elementary step Si3H8* → SiH3SiH2SiH2* + H* on CoSi2(111) (Si termination) with CO pre-adsorbed at 3.6 per nm², surface cell area 1.12 nm²; rev-vdW-DF2 (remark: not checked against measurements); ΔE_rxn (species adsorbed separately) -0.62 eV
Si(100)-(2×1), with one F on each dimer atom, etch step (*Si)2(*SiF)SiF + F2(g) → (*Si)(*SiF)SiF2 + *SiF (F2 breaking the Si-Si back bond; doped with P; P in place of a subsurface Si, two bonds from the site), 1.18 nm² cell; rev-vdW-DF2//r2SCAN+rVV10 (remark: not checked against measurements; a state is metallic, and so sensitive to the k-mesh; for very heavy doping, and the dopant's effect is uncertain by about 0.1 eV); relative energy of the product (separated reactants = 0) -6.75 eV
single-layer MoS2 with one upper-sublayer S vacancy per 16 upper-sublayer S atoms, etch step XeF2(g) → F (held as an anion, near the surface but with no covalent bond to it) + F (on 3 Mo) + Xe (near the surface, with no covalent bond to it) (XeF2 breaking its Xe-F bond), 1.40 nm² surface cell; r2SCAN+rVV10 (remark: not checked against measurements); relative energy of the product (separated reactants = 0) -2.22 eV
reaction HfCp(NH)* + H* → Hf(NH)* + CpH* on Hf/N-terminated HfN(100); optB88-vdW//rev-vdW-DF2 (remark: this method puts whole depositions too far uphill); ΔE_rxn (species adsorbed separately) 1.57 eV
amorphous phase of GeSe2, reaction Ge-Se + HBr → Ge-Br + H-Se of one molecule with one Ge-Se bond, min. found across such bonds; r2SCAN+rVV10 (remark: this method missed its lab check on reaction energies; a learned potential made the glass); energy of the product minus that of the free molecule plus the empty glass -0.22 eV
hydroxyl-covered α-Al2O3(0001) surface bearing 15.3 bridging OH groups nm⁻², reaction O-H* + (O)2SiHCl* → (O)3SiH* + HCl (later ligand exchange; following O-H* + SiHCl3 → O-SiHCl2* + HCl and then O-H* + O-SiHCl2* → (O)2SiHCl* + HCl; the grafted Si is bonded to two O of the surface), 1.37 nm² surface cell; ωB97M-V//r2SCAN+rVV10 (remark: not checked against measurements); reaction energy to the separated products 0.88 eV
CH2CN* → CHCN* + H* on Al/Ru-terminated RuAl(110); r2SCAN+rVV10//rev-vdW-DF2 (remark: not checked against measurements; the slab's lower magnetic state isn't used); ΔE_rxn (species adsorbed separately) 0.13 eV
cyclo[CCCHCHCH]* → CHCHCHCC* on Al-terminated Ni2Al3(10-11); RPBE//rev-vdW-DF2 (remark: not checked against measurements); ΔE_rxn (species adsorbed separately) 0.62 eV
elementary step CH3CHCHNCH3* → CH3CCHNCH3* + H* on the Al/Cu-terminated θ-CuAl2(101) surface; optB88-vdW//rev-vdW-DF2 (remark: not checked against measurements; the surface itself rearranges); ΔE_rxn (species adsorbed separately) 0.16 eV
bond scission in adsorbed SiH2CH3 yielding SiHCH3* + H* on the Ni/Si termination of NiSi(010) (Miller indices for b < a < c); optB88-vdW//rev-vdW-DF2 (remark: not checked against measurements; a bond is so stretched that an adsorbate may be little more than its pieces); ΔE_rxn (species adsorbed separately) -0.62 eV
dissociation of adsorbed CH3CH2OH into adsorbed CH3CHOH and H on CH2CHCH2-precovered Ru(0001) (2.9 CH2CHCH2 per nm²), surface cell area 1.02 nm²; optB88-vdW//rev-vdW-DF2 (remark: not checked against measurements); ΔE_rxn (species adsorbed separately) -0.04 eV
reaction AlH2(iPr-amd)* → AlH(iPr-amd)* + H* on Al-terminated NiAl(100), iPr-amd: N,N'-diisopropylacetamidinate; rev-vdW-DF2 (remark: this method puts whole depositions too far uphill); ΔE_rxn (species adsorbed separately) -0.15 eV
amorphous phase of LaAlO3, reaction La-O + HBr → La-Br + H-O of one molecule with one La-O bond, single 2.79 Å bond chosen for low E_TS, 6 O around the attacked La and 4 La around the leaving O, whose other bonds make 87°, 127° and 130° with this one; r2SCAN+rVV10 (remark: this method missed its lab check on reaction energies; a learned potential made the glass; other bonds change too; the search is unsure in glasses with a metal; the molecule falls apart with no barrier; the attacked bond doesn't fully break); energy of the product minus that of the free molecule plus the empty glass -1.04 eV
reaction Al(CH3CH(CH2)CH3)3Cl* + ZrCpCl2* → Al(CH3CH(CH2)CH3)2Cl* + Zr(CH3CH(CH2)CH3)CpCl2* on Al-terminated D023-ZrAl3(110); rev-vdW-DF2 (remark: this method puts whole depositions too far uphill); ΔE_rxn (species adsorbed separately) 0.23 eV
the reaction AlCpCl* → Al(Cp)* + Cl* on Al/Cu-terminated η2-CuAl(001) (axes b < c < a); optB88-vdW//rev-vdW-DF2 (remark: this method puts whole depositions too far uphill); ΔE_rxn (species adsorbed separately) 0.02 eV
organosilicate glass (SiCOH) with CH2 as a quarter of its bridges (modelled as Si32C16O48H32), reaction Si-C + CH3OH → Si-OCH3 + H-C of one molecule with one Si-C bond, mean over 3 typical bonds; r2SCAN+rVV10 (remark: this method missed its lab check on reaction energies; the glass is a bond-switching model); energy of the product minus that of the free molecule plus the empty glass -0.31 eV
amorphous phase of ZnSnO3, reaction Zn-O + HF → Zn-F + H-O of one molecule with one Zn-O bond, 3 typical bonds, averaged; rev-vdW-DF2 on r2SCAN+rVV10 geometries (remark: the same calculation in r2SCAN+rVV10 missed its lab check on reaction energies; a learned potential made the glass; the search is unsure in glasses with a metal; many such bonds gave no path; at some sites the attacked bond doesn't fully break; at some sites it includes a lasting rearrangement of the glass); energy of the product minus that of the free molecule plus the empty glass 0.28 eV
reaction Ni(Me-amd)* → Ni* + Me-amd* on Si-terminated NiSi2(111) precovered with 5.2 CH3 per nm², 1.15 nm² cell, Me-amd: N,N'-dimethylacetamidinate; optB88-vdW//rev-vdW-DF2 (remark: this method puts whole depositions too far uphill); ΔE_rxn (species adsorbed separately) 0.24 eV
amorphous SnO2, reaction Sn-O + HBr → Sn-Br + H-O of one molecule with one Sn-O bond, at one 1.98 Å bond picked for a low product, with the attacked Sn bonded to 6 O, and the leaving O to 2 Sn at an angle of 125° to the bond; PBE0-D3(BJ) on r2SCAN+rVV10 geometries (remark: the same calculation in r2SCAN+rVV10 missed its lab check on reaction energies; a learned potential made the glass; other bonds change too; the search is unsure in glasses with a metal; the molecule falls apart with no barrier; includes a lasting rearrangement of the glass); energy of the product minus that of the free molecule plus the empty glass -0.21 eV
reaction SiH3Cl* → SiH3* + Cl* on Si-terminated tetragonal MoSi2(112) precovered with 4.0 N(CH3)2 per nm², surface cell area 1.24 nm²; rev-vdW-DF2 (remark: not checked against measurements; an adsorbed state may be short-lived); ΔE_rxn (species adsorbed separately) -0.56 eV
otherwise clean (10-10)-oriented InN surface, reaction H* + H* → H2(g) (recombinative desorption) at two top atoms that face each other across a trough (In-H and N-H), 1.61 nm² surface cell; RPBE//r2SCAN+rVV10 (remark: not checked against measurements); reaction energy to the separated products 1.31 eV; ΔE_r to the adsorbed product state, prior to desorption 1.35 eV; desorption energy of the gaseous product -0.04 eV
the reaction SiH3SiHSiH3* → SiH3SiH* + SiH3* on Si-terminated Mo5Si3(110); optB88-vdW//rev-vdW-DF2 (remark: not checked against measurements); ΔE_rxn (species adsorbed separately) -0.97 eV
reaction RhCp(CO)2* + O* → RhCp(CO)* + CO2* on Rh(100); rev-vdW-DF2 (remark: this method puts whole depositions too far uphill; an adsorbate's ring lies on the surface, and has nearly left its metal; a ligand is bound by another atom than usual); ΔE_rxn (species adsorbed separately) 0.29 eV
the reaction Ir(acac)* + O* → Ir* + CH3C(O)2CHC(CH3)O* on Ir(100), acac: acetylacetonate; optB88-vdW//rev-vdW-DF2 (remark: this method puts whole depositions too far uphill); ΔE_rxn (species adsorbed separately) 0.42 eV
reaction Ti(CH3)2Cp2* → Ti(CH3)Cp2* + CH3* on N/Ti-terminated TiN(100); RPBE//rev-vdW-DF2 (remark: this method puts whole depositions too far uphill); ΔE_rxn (species adsorbed separately) 0.65 eV
reaction Si3H8* + F* -> SiH3SiH2SiH2* + HF* on silicon-terminated TaSi2(10-12) precovered with 15.7 F/nm², surface cell area 1.53 nm²; RPBE//rev-vdW-DF2 (remark: not checked against measurements; the surface itself rearranges; the layer rearranges into a lower form than its reference; an adsorbed state may be short-lived; it may split as it lands; the layer rearranges into a higher form than its reference, and a lower one may exist; the layer has a lower arrangement that the search missed; the search may have missed a lower arrangement of the layer; may include a further rebuilding of the surface); ΔE_rxn (species adsorbed separately) 1.37 eV
dissociation of adsorbed CH3NC(CH3)NCH2 to adsorbed CH3NC(CH3)N and CH2 on Sc/Si-terminated ScSi(010) (c < a < b setting); rev-vdW-DF2 (remark: not checked against measurements); ΔE_rxn (species adsorbed separately) -0.04 eV
amorphous Si3N4 surface bearing 4.3 fluorine atoms and 4.3 NH groups per square nanometer, etch step (*N)2(*NH)SiF + CHF3(g) → (*N)2SiF2 + *NH(CHF2) (CHF3 breaking the Si-N back bond (to *NH)), site: Si, initial bonds: F 1.59 Å, N 1.69 Å, N 1.80 Å, N 1.84 Å, bond broken: 1.69 Å, cell area: 1.16 nm²; HSE06-D3(BJ)//r2SCAN+rVV10 (remark: not checked against measurements; its edge-sharing tetrahedra may be unusually reactive; one patch of a glass that a learned potential made; one site of one small amorphous model; other bonds change too; the surface is metastable, as it has a lower form); relative energy of the product (separated reactants = 0) -2.44 eV
Si0.5Ge0.5(100)-(2×1), with one F on each dimer atom, etch step H(g) → H (on the site's neighbour Ge), with the surface's Ge-Ge parted (the first reaction of H• near the Si-Ge back bond of (*Ge)(*GeF)(*Si)SiF), near the site: one Ge that starts bonded to Si at 2.39, Ge at 2.44, Ge at 2.44 and Ge at 2.45 Å, 1.22 nm² cell; HSE06-D3(BJ)//r2SCAN+rVV10 with a ωB97M-V cluster correction (remark: not checked against measurements; one random arrangement of the alloy); relative energy of the product (separated reactants = 0) -1.05 eV
Ge(110), with one H on each top Ge atom, etch step (*Ge)(*GeH)GeF2 → the surface without it + GeF2(g) (GeF2 leaving; once the site has reacted with 1 HF), 1.36 nm² cell; RPBE//r2SCAN+rVV10 (remark: r2SCAN+rVV10 missed its lab check on desorption); ΔE_rxn (to separated products) -0.11 eV; desorption energy of the gas-phase product -0.22 eV
silicon-rich a-SiN:H ([H] = 13 at.%, cell composition Si52N56H16), reaction Si-H + NH3 → Si-NH2 + H2 of one molecule with one Si-H bond, at one 1.48 Å bond picked as typical, with the attacked Si bonded to H at 1.48, N at 1.75, N at 1.77 and Si at 2.41 Å, and the leaving H to 1 Si; r2SCAN on r2SCAN+rVV10 geometries (remark: the same calculation in r2SCAN+rVV10 missed its lab check on reaction energies; the glass is a bond-switching model; other bonds change too); reaction energy E_rxn (w.r.t. the isolated molecule and bare glass, by-product outgassed, negative if downhill) -0.20 eV
otherwise H-covered C(001)-2×1 (diamond), reaction C2H5* → H* + C2H4(g) (β-hydride elimination; the group's β H atom goes to the C atom that bore the alkyl) at the two atoms of one dimer (C-C2H5 and C-H), 1.01 nm² surface cell; HSE06-D3(BJ)//r2SCAN+rVV10 (remark: not checked against measurements); reaction energy to the separated products 1.08 eV